r2SCAN meta-GGA gives SrCa2Pt [Cmcm] a solar absorptance of a flat surface of 39 %, a negative of the ratio of the real to the imaginary part of the permittivity at 532 nm of 0.87, a 532 nm reflectivity of 58 %, a daylight transmittance at a film thickness of 10 nm of 50 % and a reflectance contrast between polarisations at 532 nm of 18 points. r2SCAN meta-GGA gives Pt₂Ra [Fd-3m, no. 227] a solar absorptance of a flat surface of 49 %, a negative of the ratio of the real to the imaginary part of the permittivity at 633 nm of 0.00, a 633 nm reflectivity of 54 % and a daylight transmittance at a film thickness of 10 nm of 20 %. r2SCAN meta-GGA gives In₃Sr [P6₃/mmc, no. 194] a solar absorptance of a flat surface of 29 %, a negative of the ratio of the real to the imaginary part of the permittivity at 555 nm of 1.00, a 555 nm reflectivity of 72 %, a daylight transmittance at a film thickness of 10 nm of 25 %, a reflectance contrast between polarisations at 555 nm of 13 points and an ωp,mid/ωp,max (principal values) of 0.74. r2SCAN+rVV10 predicts that YSbTe [P4/nmm, no. 129] has a solar absorptance of a flat surface of 51 % and a negative of the ratio of the real to the imaginary part of the permittivity at 800 nm of 0.30. r2SCAN+rVV10 gives Hf₉Mg₄Li₂N₁₄ [C2/m, no. 12] a solar absorptance of a flat surface of 70 %, a negative of the ratio of the real to the imaginary part of the permittivity at 633 nm of 0.00, a 633 nm reflectivity of 18 %, a daylight transmittance at a film thickness of 10 nm of 68 %, a reflectance contrast between polarisations at 633 nm of 6 points and an ωp,mid/ωp,max (principal values) of 0.84. r2SCAN meta-GGA gives PtLi₂Si [P4/nmm, no. 129] a solar absorptance of a flat surface of 41 %, a negative of the ratio of the real to the imaginary part of the permittivity at 633 nm of 0.02, a 633 nm reflectivity of 50 %, a daylight transmittance at a film thickness of 10 nm of 45 %, a reflectance contrast between polarisations at 633 nm of 10 points and an ωp,mid/ωp,max (principal values) of 1. r2SCAN meta-GGA predicts that AlSrGe [P-6m2, no. 187] has a solar absorptance of a flat surface of 57 %, a negative of the ratio of the real to the imaginary part of the permittivity at 532 nm of 0.00, a 532 nm reflectivity of 41 %, a daylight transmittance at a film thickness of 10 nm of 36 % and a reflectance contrast between polarisations at 532 nm of 10 points. r2SCAN meta-GGA predicts that YMg2Ni [Cmcm] has a solar absorptance of a flat surface of 35 %, a negative of the ratio of the real to the imaginary part of the permittivity at 633 nm of 0.25, a 633 nm reflectivity of 61 %, a daylight transmittance at a film thickness of 10 nm of 21 %, a reflectance contrast between polarisations at 633 nm of 3 points and a ⟨ε2^inter⟩ (λ = 800–2500 nm) of 40.2. r2SCAN meta-GGA predicts that RhMg₂ [Pnma, no. 62] has a solar absorptance of a flat surface of 38 %, a negative of the ratio of the real to the imaginary part of the permittivity at 633 nm of 0.57, a 633 nm reflectivity of 61 % and a daylight transmittance at a film thickness of 10 nm of 35 %. r2SCAN meta-GGA predicts that Al₃Ca₂Si [R-3m, no. 166] has a solar absorptance of a flat surface of 38 %, a negative of the ratio of the real to the imaginary part of the permittivity at 555 nm of 0.19, a 555 nm reflectivity of 57 %, a daylight transmittance at a film thickness of 10 nm of 21 %, a reflectance contrast between polarisations at 555 nm of 6 points and an ωp,mid/ωp,max (principal values) of 1. r2SCAN meta-GGA gives Tl₄K [I4/mmm, no. 139] a solar absorptance of a flat surface of 38 %, a negative of the ratio of the real to the imaginary part of the permittivity at 800 nm of 0.31, a 800 nm reflectivity of 69 %, a daylight transmittance at a film thickness of 10 nm of 38 %, a reflectance contrast between polarisations at 800 nm of 16 points and an ωp,mid/ωp,max (principal values) of 1. r2SCAN meta-GGA predicts that Ti2B [Cmcm] has a solar absorptance of a flat surface of 46 %, a negative of the ratio of the real to the imaginary part of the permittivity at 633 nm of 0.00, a 633 nm reflectivity of 47 %, a reflectance contrast between polarisations at 633 nm of 7 points and an ωp,mid/ωp,max (principal values) of 0.86. r2SCAN meta-GGA gives Pb₄In₄Ba [I4/mmm, no. 139] a solar absorptance of a flat surface of 25 %, a negative of the ratio of the real to the imaginary part of the permittivity at 633 nm of 0.69, a 633 nm reflectivity of 73 %, a daylight transmittance at a film thickness of 10 nm of 17 % and a reflectance contrast between polarisations at 633 nm of 3 points. r2SCAN+rVV10 predicts that Sc₄NaSe₅ [R-3m, no. 166] has a solar absorptance of a flat surface of 62 %, a negative of the ratio of the real to the imaginary part of the permittivity at 633 nm of 0.00, a 633 nm reflectivity of 15 %, a daylight transmittance at a film thickness of 200 nm of 4 % and a reflectance contrast between polarisations at 633 nm of 6 points. r2SCAN meta-GGA predicts that AlTi₂N MAX phase has a solar absorptance of a flat surface of 47 %, a negative of the ratio of the real to the imaginary part of the permittivity at 800 nm of 0.01, a 800 nm reflectivity of 54 %, a daylight transmittance at a film thickness of 10 nm of 25 %, a reflectance contrast between polarisations at 800 nm of 4 points and an ωp,mid/ωp,max (principal values) of 1. r2SCAN+rVV10 predicts that Hg₃PtBa₄ [P4/mmm, no. 123] has a solar absorptance of a flat surface of 40 % and a negative of the ratio of the real to the imaginary part of the permittivity at 800 nm of 0.72. r2SCAN meta-GGA predicts that GaSrGe [P-6m2, no. 187] has a solar absorptance of a flat surface of 54 %, a negative of the ratio of the real to the imaginary part of the permittivity at 800 nm of 0.00, a 800 nm reflectivity of 40 %, a daylight transmittance at a film thickness of 10 nm of 35 % and a reflectance contrast between polarisations at 800 nm of 12 points. r2SCAN meta-GGA gives InSr [Pm-3m, no. 221] a solar absorptance of a flat surface of 34 %, a negative of the ratio of the real to the imaginary part of the permittivity at 633 nm of 0.97, a 633 nm reflectivity of 66 %, a daylight transmittance at a film thickness of 10 nm of 38 %, a reflectance contrast between polarisations at 633 nm of 0 points and an ωp,mid/ωp,max (principal values) of 1. r2SCAN+rVV10 gives InPdMg₂ [P4/mmm, no. 123] a solar absorptance of a flat surface of 22 %, a negative of the ratio of the real to the imaginary part of the permittivity at 532 nm of 0.83, a 532 nm reflectivity of 68 %, a daylight transmittance at a film thickness of 10 nm of 28 %, a reflectance contrast between polarisations at 532 nm of 19 points and an ωp,mid/ωp,max (principal values) of 0.92. r2SCAN+rVV10 gives Sr₂As [I4/mmm, no. 139] a solar absorptance of a flat surface of 72 %, a negative of the ratio of the real to the imaginary part of the permittivity at 633 nm of 0.00, a 633 nm reflectivity of 25 %, a daylight transmittance at a film thickness of 10 nm of 62 %, a reflectance contrast between polarisations at 633 nm of 1 points and an ωp,mid/ωp,max (principal values) of 1. r2SCAN+rVV10 gives TiBCl [P-3m1] a solar absorptance of a flat surface of 56 %, a negative of the ratio of the real to the imaginary part of the permittivity at 633 nm of 0.00, a 633 nm reflectivity of 32 % and a reflectance contrast between polarisations at 633 nm of 10 points. r2SCAN meta-GGA predicts that Sn₄In [Cmmm, no. 65] has a solar absorptance of a flat surface of 15 %, a negative of the ratio of the real to the imaginary part of the permittivity at 532 nm of 1.85, a 532 nm reflectivity of 86 %, a daylight transmittance at a film thickness of 10 nm of 11 %, a reflectance contrast between polarisations at 532 nm of 5 points and an ωp,mid/ωp,max (principal values) of 0.97. r2SCAN meta-GGA gives CsCl-type AuY a solar absorptance of a flat surface of 38 %, a negative of the ratio of the real to the imaginary part of the permittivity at 633 nm of 0.52, a 633 nm reflectivity of 48 %, a daylight transmittance at a film thickness of 10 nm of 53 %, a reflectance contrast between polarisations at 633 nm of 0 points and an ωp,mid/ωp,max (principal values) of 1. r2SCAN meta-GGA gives AlLuB₄ [Cmmm, no. 65] a solar absorptance of a flat surface of 46 %, a negative of the ratio of the real to the imaginary part of the permittivity at 633 nm of 0.01 and a 633 nm reflectivity of 51 %. r2SCAN meta-GGA predicts that AuNaCs [Cmcm, no. 63] has a solar absorptance of a flat surface of 70 %, a daylight transmittance at a film thickness of 200 nm of 3 % and an ωp,mid/ωp,max (principal values) of 0.87. r2SCAN meta-GGA predicts that MgAg5Zn4 [P21] has a solar absorptance of a flat surface of 25 %, a negative of the ratio of the real to the imaginary part of the permittivity at 633 nm of 0.71, a 633 nm reflectivity of 74 %, a daylight transmittance at a film thickness of 10 nm of 15 %, a reflectance contrast between polarisations at 633 nm of 2 points and an ωp,mid/ωp,max (principal values) of 1. r2SCAN meta-GGA gives PtSrLi [Pnma, no. 62] a solar absorptance of a flat surface of 51 %, a negative of the ratio of the real to the imaginary part of the permittivity at 633 nm of 0.00, a 633 nm reflectivity of 32 %, a daylight transmittance at a film thickness of 10 nm of 40 %, a reflectance contrast between polarisations at 633 nm of 10 points and a ⟨ε2^inter⟩ (λ = 800–2500 nm) of 20.0. r2SCAN meta-GGA predicts that AlMg₆ScB₄ [P-6m2, no. 187] has a solar absorptance of a flat surface of 20 %, a negative of the ratio of the real to the imaginary part of the permittivity at 532 nm of 1.31, a 532 nm reflectivity of 78 % and a daylight transmittance at a film thickness of 10 nm of 23 %. r2SCAN+rVV10 gives Hf4CNCl4 [P2/m] a solar absorptance of a flat surface of 51 %, a negative of the ratio of the real to the imaginary part of the permittivity at 633 nm of 0.30, a 633 nm reflectivity of 53 % and a reflectance contrast between polarisations at 633 nm of 38 points. r2SCAN meta-GGA predicts that GeAsTe [P3m1, no. 156] has a solar absorptance of a flat surface of 13 %, a negative of the ratio of the real to the imaginary part of the permittivity at 300 nm of 2.52, a 300 nm reflectivity of 78 %, a daylight transmittance at a film thickness of 10 nm of 14 % and a reflectance contrast between polarisations at 300 nm of 3 points. r2SCAN meta-GGA gives Ga₉Au [R32, no. 155] a solar absorptance of a flat surface of 18 %, a negative of the ratio of the real to the imaginary part of the permittivity at 633 nm of 1.17, a 633 nm reflectivity of 82 %, a daylight transmittance at a film thickness of 10 nm of 12 %, a reflectance contrast between polarisations at 633 nm of 10 points and a ⟨ε2^inter⟩ (λ = 800–2500 nm) of 93.8. r2SCAN+rVV10 gives Cu₃Sc₂LiP₄ [P3m1, no. 156] a solar absorptance of a flat surface of 53 %, a negative of the ratio of the real to the imaginary part of the permittivity at 1550 nm of 1.89, a 1550 nm reflectivity of 86 % and a reflectance contrast between polarisations at 1550 nm of 9 points.